Q: What does TASK on r2SCAN geometries give for rhombohedral (R3m) InGaZnO₄ in which 4% of the Zn is replaced by Zr ([Zr] = 4.9×10²⁰ cm⁻³) (crystal with separate Ga and Zn layers, neutral dopants in a periodic supercell, undoped r2SCAN lattice parameters, without SOC) (remark: not checked against measurements)?
A: The mean energy of the Zr d level in the conduction band (above the valence band edge) is 5.11 eV, the bottom of the Zr d level in the conduction band (above the valence band edge) is 5.07 eV, the top of the Zr d level in the conduction band (above the valence band edge) is 5.17 eV, the filling of the Zr d level in the conduction band is 0.0 % and the share on Zr of the Zr d level in the conduction band is 54 %.